Calculated properties

When MoTiP2 [P63/mmc] is calculated with PET-OMat-S (machine-learned potential), the Voigt–Reuss–Hill shear modulus is 112.1 GPa, the polycrystalline Young's modulus (Hill) is 274.3 GPa, the elastic stiffness c11 is 246.5 GPa, the elastic stiffness c12 is 81.92 GPa, the elastic stiffness c13 is 129.6 GPa and the elastic stiffness c33 is 368.6 GPa.
When Ni5PdPtFe [P4/mmm] is calculated with EAM (force field), the Voigt–Reuss–Hill shear modulus is 49.14 GPa, the polycrystalline Young's modulus (Hill) is 134.2 GPa, the elastic stiffness c11 is 228.7 GPa, the elastic stiffness c12 is 132.7 GPa, the elastic stiffness c13 is 157.4 GPa and the elastic stiffness c33 is 165.6 GPa.
We ran optPBE-vdW on BeHg2STe2 [I-4m2] and found that its Voigt–Reuss–Hill shear modulus is 16.55 GPa, its polycrystalline Young's modulus (Hill) is 44.16 GPa, its elastic stiffness c11 is 69.55 GPa, its elastic stiffness c12 is 24.38 GPa, its elastic stiffness c13 is 37.33 GPa and its elastic stiffness c33 is 63.66 GPa.
When MoCs2Br5I [I4mm] is calculated with SevenNet-l3i5 (machine-learned potential), the Voigt–Reuss–Hill shear modulus is 3.50 GPa, the polycrystalline Young's modulus (Hill) is 9.09 GPa, the elastic stiffness c11 is 13.47 GPa, the elastic stiffness c12 is 4.25 GPa, the elastic stiffness c13 is 5.69 GPa and the elastic stiffness c33 is 10.11 GPa.
When Ag2CdGeS3Se [Cm] is calculated with MACE-MPA-0 (machine-learned potential), the Voigt–Reuss–Hill shear modulus is 13.80 GPa, the polycrystalline Young's modulus (Hill) is 37.81 GPa, the νH is 0.370, the longitudinal wave velocity of the polycrystalline aggregate is 3.718 km/s, the shear sound speed (polycrystalline) is 1.687 km/s and the Debye temperature derived from elastic moduli is 194.5 K.
When RhYH6 [R-3m] is calculated with PET-OMat-S (machine-learned potential), the Voigt–Reuss–Hill shear modulus is 38.73 GPa, the polycrystalline Young's modulus (Hill) is 97.40 GPa, the elastic stiffness c11 is 137.4 GPa, the elastic stiffness c12 is 34.40 GPa, the elastic stiffness c13 is 36.39 GPa and the elastic stiffness c33 is 115.0 GPa.
We ran GGA-PBEsol on ULi2S3 [C2/m] and found that its Voigt–Reuss–Hill shear modulus is 26.26 GPa, its polycrystalline Young's modulus (Hill) is 65.82 GPa, its maximum local spin moment is 1.738 Bohr magnetons, its νH is 0.253, its longitudinal wave velocity of the polycrystalline aggregate is 3.936 km/s and its shear sound speed (polycrystalline) is 2.263 km/s.
We ran r²SCAN on Sc2AgAsSe2 [I-4m2] (on the lattice of AgIn2AsSe2) and found that its Voigt–Reuss–Hill shear modulus is 9.00 GPa, its polycrystalline Young's modulus (Hill) is 25.49 GPa, its elastic stiffness c11 is 70.44 GPa, its elastic stiffness c12 is 37.88 GPa and its elastic stiffness c13 is 45.09 GPa.
We ran PET-OMAD-S (machine-learned potential) on CaGeTe2 [Imma] and found that its Voigt–Reuss–Hill shear modulus is 27.15 GPa, its polycrystalline Young's modulus (Hill) is 67.82 GPa, its ω_max(Γ) of the simulation cell is 213.1 cm-1, its energy relative to the R-3m ordering is -12.99 meV atom⁻¹, its νH is 0.249 and its longitudinal wave velocity of the polycrystalline aggregate is 3.909 km/s.
When CoPt7 [I4/mmm] is calculated with MEAM (force field) (remark: not the ground state), the Voigt–Reuss–Hill shear modulus is 70.25 GPa, the polycrystalline Young's modulus (Hill) is 193.9 GPa, the νH is 0.380, the longitudinal wave velocity of the polycrystalline aggregate is 4.250 km/s, the shear sound speed (polycrystalline) is 1.869 km/s and the Debye temperature derived from elastic moduli is 256.4 K.
When Ir7Ta [Fm-3m] is calculated with GFN1-xTB (tight binding), the Voigt–Reuss–Hill shear modulus is 154.5 GPa, the polycrystalline Young's modulus (Hill) is 380.6 GPa, the elastic stiffness c11 is 414.0 GPa, the elastic stiffness c12 is 147.3 GPa, the elastic stiffness c44 is 170.5 GPa and the νH is 0.231.
When Au3Ir4Fe2 [C2/m] is calculated with PET-OMat-S (machine-learned potential), the Voigt–Reuss–Hill shear modulus is 71.49 GPa, the polycrystalline Young's modulus (Hill) is 165.2 GPa, the νH is 0.155, the longitudinal wave velocity of the polycrystalline aggregate is 3.124 km/s, the shear sound speed (polycrystalline) is 1.996 km/s and the Debye temperature derived from elastic moduli is 264.0 K.
When ordered Mg0.6Hg0.4Se0.4Te0.6 [Imm2] is calculated with MACE-MPA-0 (machine-learned potential), the Voigt–Reuss–Hill shear modulus is 13.07 GPa, the polycrystalline Young's modulus (Hill) is 34.82 GPa, the νH is 0.332, the longitudinal wave velocity of the polycrystalline aggregate is 3.196 km/s, the shear sound speed (polycrystalline) is 1.603 km/s and the Debye temperature derived from elastic moduli is 166.7 K.
We ran MACE-MPA-0 (machine-learned potential) on In2SnAs [P63/mmc] and found that its Voigt–Reuss–Hill shear modulus is 10.73 GPa, its polycrystalline Young's modulus (Hill) is 29.75 GPa, its elastic stiffness c11 is 55.57 GPa, its elastic stiffness c12 is 39.36 GPa, its elastic stiffness c13 is 35.73 GPa and its elastic stiffness c33 is 60.31 GPa.
When SrLi2Ag [Cmcm] is calculated with GGA-PBEsol, the Voigt–Reuss–Hill shear modulus is 10.89 GPa, the polycrystalline Young's modulus (Hill) is 28.07 GPa, the νH is 0.288, the longitudinal wave velocity of the polycrystalline aggregate is 3.264 km/s, the shear sound speed (polycrystalline) is 1.781 km/s and the Debye temperature derived from elastic moduli is 201.4 K.
We ran PET-OMat-S (machine-learned potential) on Mn2RhIr5Zr8 [Cm] and found that its Voigt–Reuss–Hill shear modulus is 37.44 GPa, its polycrystalline Young's modulus (Hill) is 103.0 GPa, its νH is 0.376, its longitudinal wave velocity of the polycrystalline aggregate is 4.199 km/s, its shear sound speed (polycrystalline) is 1.873 km/s and its Debye temperature derived from elastic moduli is 237.8 K.
We ran SevenNet-0 (machine-learned potential) on MgZnPb2P4O16 [C2/m] and found that its Voigt–Reuss–Hill shear modulus is 36.61 GPa, its polycrystalline Young's modulus (Hill) is 90.94 GPa, its νH is 0.242, its longitudinal wave velocity of the polycrystalline aggregate is 4.718 km/s, its shear sound speed (polycrystalline) is 2.752 km/s and its Debye temperature derived from elastic moduli is 390.0 K.
When Ga6NP4As [P3m1] is calculated with GFN1-xTB (tight binding), the Voigt–Reuss–Hill shear modulus is 35.29 GPa, the polycrystalline Young's modulus (Hill) is 90.44 GPa, the elastic stiffness c11 is 121.1 GPa, the elastic stiffness c12 is 50.18 GPa, the elastic stiffness c13 is 34.70 GPa and the elastic stiffness c33 is 138.9 GPa.
We ran EAM (force field) on FeNi9Pd2 [P4/mmm] and found that its Voigt–Reuss–Hill shear modulus is 64.71 GPa, its polycrystalline Young's modulus (Hill) is 170.8 GPa, its elastic stiffness c11 is 208.3 GPa, its elastic stiffness c12 is 133.4 GPa, its elastic stiffness c13 is 135.9 GPa and its elastic stiffness c33 is 196.7 GPa.
We ran MACE-MPA-0 (machine-learned potential) on ordered Mg0.2Zn0.8S0.2Se0.8 [R3m] and found that its Voigt–Reuss–Hill shear modulus is 24.58 GPa, its polycrystalline Young's modulus (Hill) is 64.29 GPa, its elastic stiffness c11 is 95.22 GPa, its elastic stiffness c12 is 38.54 GPa, its elastic stiffness c13 is 32.04 GPa and its elastic stiffness c33 is 105.9 GPa.
When Fe2NiB3 [R32] (on the lattice of Fe2RuB3) is calculated with PET-OMat-S (machine-learned potential), the Voigt–Reuss–Hill shear modulus is 55.17 GPa, the polycrystalline Young's modulus (Hill) is 149.8 GPa, the elastic stiffness c11 is 233.2 GPa, the elastic stiffness c12 is 115.0 GPa, the elastic stiffness c13 is 187.4 GPa and the elastic stiffness c33 is 224.1 GPa.
We ran PET-OMat-S (machine-learned potential) on ordered AgBS0.5Se1.5 [P1] (P1 order with 50% unlike pairs) and found that its Voigt–Reuss–Hill shear modulus is 24.11 GPa, its polycrystalline Young's modulus (Hill) is 65.03 GPa, its ω_max(Γ) of the simulation cell is 623.4 cm-1, its energy relative to the C2 ordering with 50% unlike pairs is 1.638 meV atom⁻¹, its νH is 0.349 and its longitudinal wave velocity of the polycrystalline aggregate is 4.282 km/s.
When Mn4AuC2As [P-6m2] is calculated with PET-OMat-S (machine-learned potential), the Voigt–Reuss–Hill shear modulus is 56.23 GPa, the polycrystalline Young's modulus (Hill) is 152.5 GPa, the elastic stiffness c11 is 267.6 GPa, the elastic stiffness c12 is 144.2 GPa, the elastic stiffness c13 is 137.7 GPa and the elastic stiffness c33 is 222.2 GPa.
When antimony triiodide (SbI3) [C2/m] (on the lattice of RuI3) is calculated with r²SCAN+rVV10, the Voigt–Reuss–Hill shear modulus is 19.20 GPa, the polycrystalline Young's modulus (Hill) is 51.49 GPa and the νH is 0.341.
When UAs [Pm-3m] is calculated with r²SCAN (remark: doubtful), the Voigt–Reuss–Hill shear modulus is 38.91 GPa, the polycrystalline Young's modulus (Hill) is 103.8 GPa, the elastic stiffness c11 is 193.9 GPa, the elastic stiffness c12 is 59.61 GPa, the elastic stiffness c44 is 26.56 GPa and the νH is 0.334.
When Al3PAs2 [I-4m2] is calculated with PET-OMat-S (machine-learned potential), the Voigt–Reuss–Hill shear modulus is 41.61 GPa, the polycrystalline Young's modulus (Hill) is 104.7 GPa, the elastic stiffness c11 is 136.1 GPa, the elastic stiffness c12 is 27.59 GPa, the elastic stiffness c13 is 52.67 GPa and the elastic stiffness c33 is 109.6 GPa.
We ran MACE-MPA-0 (machine-learned potential) on ordered PbCdS1.5Se0.5 [P4/mmm] and found that its Voigt–Reuss–Hill shear modulus is 24.38 GPa, its polycrystalline Young's modulus (Hill) is 63.17 GPa, its elastic stiffness c11 is 97.13 GPa, its elastic stiffness c12 is 23.29 GPa, its elastic stiffness c13 is 30.54 GPa and its elastic stiffness c33 is 101.6 GPa.
When Hf3Pt2PdAl3 [P-62m] is calculated with SevenNet-l3i5 (machine-learned potential), the Voigt–Reuss–Hill shear modulus is 20.72 GPa, the polycrystalline Young's modulus (Hill) is 59.49 GPa, the elastic stiffness c11 is 188.3 GPa, the elastic stiffness c12 is 150.8 GPa, the elastic stiffness c13 is 145.5 GPa and the elastic stiffness c33 is 154.3 GPa.
When ordered Ba0.5Sr0.5O [P4/mmm] is calculated with rigid-ion Morse (force field), the Voigt–Reuss–Hill shear modulus is 33.67 GPa, the polycrystalline Young's modulus (Hill) is 85.86 GPa, the elastic stiffness c11 is 106.1 GPa, the elastic stiffness c12 is 63.16 GPa, the elastic stiffness c13 is 21.49 GPa and the elastic stiffness c33 is 147.9 GPa.
We ran SevenNet-l3i5 (machine-learned potential) on Cu5Ni6Ir [Immm] and found that its Voigt–Reuss–Hill shear modulus is 60.70 GPa, its polycrystalline Young's modulus (Hill) is 163.3 GPa, its νH is 0.345, its longitudinal wave velocity of the polycrystalline aggregate is 4.972 km/s, its shear sound speed (polycrystalline) is 2.419 km/s and its Debye temperature derived from elastic moduli is 358.5 K.
We ran rigid-ion Morse (force field) on SnCr2NiO6 [R3] and found that its Voigt–Reuss–Hill shear modulus is 100.2 GPa, its polycrystalline Young's modulus (Hill) is 258.4 GPa, its elastic stiffness c11 is 346.6 GPa, its elastic stiffness c12 is 146.7 GPa, its elastic stiffness c13 is 136.3 GPa and its elastic stiffness c33 is 316.6 GPa.
We ran PET-OMat-S (machine-learned potential) on In3PtAg [P2/m] and found that its Voigt–Reuss–Hill shear modulus is 18.61 GPa, its polycrystalline Young's modulus (Hill) is 51.15 GPa, its νH is 0.374, its longitudinal wave velocity of the polycrystalline aggregate is 3.083 km/s, its shear sound speed (polycrystalline) is 1.384 km/s and its Debye temperature derived from elastic moduli is 165.6 K.